- silicon, (Sn_Si + Va_Si) complex, in its lowest form at each charge: DFT (r2SCAN) (remark: the spin is unsure) defect relaxation volume for q = 0 -10.2 Å^3, slope of the defect formation energy versus biaxial strain in the (001) plane (tensile positive) for charge state 0 78 meV/%, minimum ∂E_form/∂ε over orientations, uniaxial tension along [110] with lateral relaxation, charge state 0 -26 meV/%, rate of change of the formation energy with uniaxial-stress tensile strain along [110], q = 0, highest value over orientations 99 meV/%
- 4H-silicon carbide (P63mc), Zr_i defect, in the lowest form on its migration path: DFT (r2SCAN) (remark: not checked against measurements) defect relaxation volume for q = 0 23.2 Å^3